Calculated properties

- ZnS(110) (F-43m)/CuAlS2(110) (I-42d) junction, coincidence cell 3: r2SCAN+rVV10 (remark: this method missed its lab check) VBM of ZnS relative to CuAlS2 -1.05 eV, CBM of ZnS relative to CuAlS2 -0.59 eV
- Cu3Al(100) (Pmmn) grown on TiS2(0001) (P-3m1): r2SCAN+rVV10 (remark: this method failed a lab check: work of separation) work of separation 1.12 J m-2
- AlN(10-10) (P63mc) grown on IrO2(110) (P42/mnm): r2SCAN+rVV10 (remark: an idealized interface; this method failed its lab check) inverse interfacial capacitance density including ionic relaxation 0.7 m²/F, relaxed-ion interfacial contribution to the equivalent oxide thickness 0.2 Å
- VN on Si(110): r2SCAN with HSE06 band edges (remark: this method failed its lab check) electron injection barrier 0.30 eV, hole injection barrier 0.82 eV
- LiTl(100) (Pm-3m) grown on HfO2(10-1) (P21/c): r2SCAN+rVV10 d_min (film–substrate) 1.79 Å, dipole potential step across the interface 0.12 eV
- NiSb2(010) (Pnnm) deposited on Pr2O3(110) (Ia-3): r2SCAN+rVV10 with HSE06 band edges (remark: this method failed a lab check: a barrier's change between two metals on one substrate; 4f levels left out) electron injection barrier 2.79 eV, hole injection barrier 2.26 eV
- Ag(111) (Fm-3m) grown on BiI3(0001) (R-3): r2SCAN+rVV10 (remark: this method failed a lab check: work of separation) work of separation 0.47 J m-2
- rutile-structured SiO2(110)–Mo(110) interface: r2SCAN+rVV10 (remark: this method failed a lab check: a work of adhesion's change between two substrates) work of separation 1.66 J m-2, interfacial work of adhesion (bounded above by 2γ of the metal) 1.66 J m-2, Young contact angle θ_Y 121 degrees
- YAg(110) (Pm-3m) grown on MgSb2O6(001) (P42/mnm): r2SCAN+rVV10 d_min (film–substrate) 2.06 Å, dipole potential step across the interface -1.72 eV
- Cu3Sn(100) (Pmmn) grown on BAs(110) (F-43m): r2SCAN+rVV10 d_min (film–substrate) 2.14 Å, dipole potential step across the interface -0.30 eV
- PbZrO3(001) (Pbam) (distorted by relaxation) grown on Fe(100) (Im-3m): r2SCAN+rVV10 (remark: it rests on a soft mode; an idealized interface; this method failed its lab check) inverse interfacial capacitance density including ionic relaxation -0.6 m²/F, relaxed-ion interfacial contribution to the equivalent oxide thickness -0.2 Å
- β-AlxIn1−xGaO3 (x = 0.75)/β-(InxGa1−x)2O3 (x = 0.125) heterojunction grown on β-Al0.75In0.25GaO3(−201): a dielectric-dependent hybrid + spin-orbit coupling (remark: this method failed a lab check: barrier for holes) VBM of β-Al0.75In0.25GaO3 relative to β-In0.25Ga1.75O3 -0.109 eV
- diamond(100)–Rh2Si interface: r2SCAN with HSE06 band edges (remark: this method failed its lab check) electron injection barrier 4.48 eV, hole injection barrier 0.81 eV
- ScPd3(100) (Pm-3m) grown on SiC(110) (F-43m): r2SCAN+rVV10 d_min (film–substrate) 2.12 Å, dipole potential step across the interface -0.62 eV
- 6H SiC(0001)B grown on CaMg2N2(0001) (P-3m1): r2SCAN+rVV10 work of separation 2.82 J m-2, d_min (film–substrate) 1.66 Å, dipole potential step across the interface 1.25 eV
- In(110) (I4/mmm) grown on Cr3C(001) (Pnma): r2SCAN+rVV10 work of separation 3.00 J m-2, d_min (film–substrate) 2.65 Å, contact potential difference Φ(In) − Φ(Cr3C) -0.28 eV
- InAs(110) (F-43m) grown on ZnTe(110) (F-43m): r2SCAN+rVV10 work of separation 1.11 J m-2, closest approach of atoms across the junction 2.42 Å, potential energy step across the interfacial dipole layer -0.08 eV
- AlF3(11−20)–La(111) interface: r2SCAN+rVV10 (remark: this method failed its lab check) work of separation 0.89 J m-2, interfacial work of adhesion (bounded above by 2γ of the metal) 0.89 J m-2, Young contact angle θ_Y 88 degrees
- Zr0.9Sr0.1O1.9 on 4H-SiC: r2SCAN with hybrid band edges (remark: a learned potential made the glass) VBO (hole barrier) 2.138 eV
- AlxGa1−xSb (x = 0.6875)/In0.8125Ga0.1875As0.8125Sb0.1875 heterojunction grown on GaSb(001): HSE06 + spin-orbit coupling CBM of In0.8125Ga0.1875As0.8125Sb0.1875 relative to Al0.6875Ga0.3125Sb -1.356 eV, VBM of Al0.6875Ga0.3125Sb relative to In0.8125Ga0.1875As0.8125Sb0.1875 0.168 eV, calculated band gap of Al0.6875Ga0.3125Sb 1.335 eV, calculated band gap of In0.8125Ga0.1875As0.8125Sb0.1875 0.148 eV
- Ta2Ti2O9 on GaN: r2SCAN with hybrid band edges (remark: a learned potential made the glass) VBO (hole barrier) 1.061 eV
- Ni3Ge on AlGaN2(000-1): r2SCAN with HSE06 band edges (remark: this method failed its lab check) electron injection barrier 2.24 eV, hole injection barrier 1.95 eV
- Ni2Ge on InP(001): r2SCAN interfacial energy per unit area (γ_int) 0.77 J m-2
- NiO(100) (Fm-3m) grown on CdSe(100) (F-43m): r2SCAN+rVV10 work of separation 0.88 J m-2, d_min (film–substrate) 2.27 Å, dipole potential step across the interface -0.15 eV
- ZrS2(0001) (P-3m1)/InGaN2(010) (Pmc21) [wurtzite (10-10)] junction: r2SCAN+rVV10 with HSE06 band edges VBM of ZrS2 relative to InGaN2 -0.75 eV, CBM of ZrS2 relative to InGaN2 -0.67 eV
- CuAl2(211) (I4/mcm) grown on InPO4(112) (Cmcm): r2SCAN+rVV10 (remark: this method failed a lab check: work of separation) work of separation 1.54 J m-2
- monolayer PtS2/Cr(100): r2SCAN+rVV10 (remark: the sheet didn't stay whole) unrelaxed W_sep 5.178 J m-2, out-of-plane spacing between the 2D layer and the electrode 1.608 Å, contact work function 4.144 eV, shift of the vacuum level caused by the 2D overlayer 1.466 eV
- substitutional Y on the Ti site at the Ti5Si3(10-11)/Si(001) interface, areal density 1.69 × 10¹⁴ cm⁻²: r2SCAN (remark: an idealized interface; this method failed its lab check) ΔSBH for electrons (doped − undoped) -0.05 eV
- F-43m InSb(100) on Pmn21 Te2SO7(010): r2SCAN+rVV10 work of separation 0.57 J m-2, d_min (film–substrate) 2.35 Å, dipole potential step across the interface -2.17 eV
- IrPt electrode on ZrO2: r2SCAN (remark: a learned potential made the glass) vacuum WF of the gate electrode with the dielectric removed 5.282 eV, rigid work of separation 1.658 J m-2
- ThP(100) (Fm-3m) grown on PtAl(110) (P213): r2SCAN+rVV10 work of separation 2.61 J m-2, d_min (film–substrate) 2.31 Å, contact potential difference Φ(ThP) − Φ(PtAl) -1.94 eV
- Nb2O5(110)–Cu(001) interface: r2SCAN+rVV10 vertical distance across the interface 2.02 Å